When Fe4Co3 [R3m] is calculated with r²SCAN, the magnetisation is 2.42 T and the spin polarisation at Fermi level is -39 %.

We ran r2SCAN+rVV10 on KCaRhCl6 [P-31c] and found that its nearest neighbours (Rh–Cl) is 2.36 Å, its nearest neighbours (Ca–Cl) is 2.72 Å and its nearest neighbours (K–Cl) is 3.06 Å.

We ran r²SCAN on VIr3Ga2 [P4/mmm] and found that its net moment is 0.0 μB/atom.

When Ca2Co(BO3)2 [C2/m] is calculated with r2SCAN+U, the energy of formation is -2.8 eV/atom.

We ran r2SCAN+U on Mn2Ti3V(PO4)6 [P1] and found that its energy above hull is 0.0 meV/atom and its density is 3.25 g/cm³.

We ran r²SCAN on YRhBN [P4/nmm] and found that its electrons per atom (filled shells, N 2p) is 4.1 and its band centre from the Fermi level (filled shells, N 2p) is -4.49 eV.

We ran r2SCAN+U shifted to the HSE06 gap on FeAsO4 [I-4] and found that its refractive index at 589 nm (across c) is 1.70 and its refractive index at 589 nm (along c) is 1.68.

We ran r²SCAN on RbIr(PO4)2 [R-3] and found that its plasma frequency is 0.97 eV, its rms Fermi velocity is 1.61 ×10⁵ m/s, its resistivity times mean free path is 88.0 ×10⁻¹⁶ Ω m², its lowest plasma frequency is 0.08 eV, its highest plasma frequency is 1.18 eV and its resistivity times mean free path along best axis is 58.9 ×10⁻¹⁶ Ω m².

When Ca2AgZn [P2_1/m] is calculated with r²SCAN, the interband ε2 (0.5 eV) is 68, the interband ε2 (0.75 eV) is 42, the interband ε2 (1 eV) is 23, the interband ε2 (1.25 eV) is 18, the interband ε2 (1.5 eV) is 13 and the interband ε2 (2 eV) is 8.2.

We ran r²SCAN on La3FeGaS7 [P6_3] and found that its electron mass (along c) is 2.4 m_e.

When In4Br7 [R-3m] is calculated with HSE, the computed band gap is 3.0 eV.

When C10H10Cl2Cr2N2O6 [P21/c] is calculated with r²SCAN, the r2SCAN gap without the coupling is 2.82 eV.

When La4RhIrSe2 [P2/m] is calculated with r2SCAN+rVV10, the field gradient Vzz (Rh) is -3.62 ×10²¹ V/m² and the field gradient's asymmetry (Rh) is 0.03.

When Al4C2SeS [I-4] is calculated with r²SCAN, the band centre from the valence band top (filled shells, S 3p) is -3.42 eV.

We ran r²SCAN on CsAg2HfF8 [C2/m] and found that its effective density of valence states at 300 K is 3.1e+20 per cm³, its distance to the next valence band of its spin is 0.77 eV and its distance to the valence top of the other spin is 0.31 eV.

When Pd5Ag2Au4 [P-1] is calculated with r²SCAN, the plasma frequency is 5.01 eV, the rms Fermi velocity is 6.99 ×10⁵ m/s, the resistivity times mean free path is 14.4 ×10⁻¹⁶ Ω m², the lowest plasma frequency is 4.51 eV, the highest plasma frequency is 5.33 eV and the resistivity times mean free path along best axis is 13.3 ×10⁻¹⁶ Ω m².

When SrCa2Al9 [R-3m] is calculated with r²SCAN, the states at the Fermi level per eV per atom of its element (Sr 4d) is 0.48, the states at the Fermi level per eV per atom of its element (Ca 3d) is 0.34 and the states at the Fermi level per eV per atom of its element (Al 3p) is 0.31.

We ran r²SCAN on Ti2Fe12P7 [P-6] and found that its computed band gap is 0.0 eV.

We ran r2SCAN+rVV10 on LaCeN2I [P2_1/m] and found that its mean Bader charge (La) is 1.86 e, its mean Bader charge (Ce) is 1.97 e, its mean Bader charge (N) is -1.54 e and its mean Bader charge (I) is -0.75 e.

When Li3NpV2Se6 [P-1] is calculated with r²SCAN, the site moments (Np) is 3.24 μB and the site moments (V) is 2.13 μB.

When CuAu-ordered Ga2SbAs [P-4m2] is calculated with r2SCAN+rVV10, the gap slope with pressure is 71.5 meV/GPa, the computed gap slope with log volume is -4.57 eV, the computed least direct gap slope with log volume is -4.57 eV and the hydrostatic bulk modulus is 63.8 GPa.

When Rb5Ti2F12 [P1] is calculated with HSE, the computed least direct gap is 1.49 eV.

We ran r²SCAN on NiTi2S4 [Cm] and found that its interband ε2 (3 eV) is 13 and its interband ε2 (5 eV) is 6.0.

When V2Ru3In [P4/mmm] is calculated with r²SCAN, the unscreened plasma energy of free electrons is 3.32 eV, the least unscreened plasma energy over polarisations is 1.50 eV, the lowest plasmon is 13.09 eV, the sunlight absorbed by an opaque piece is 39 %, the daylight through a 10 nm film is 10 % and the width of hyperbolic range is 0.00 eV.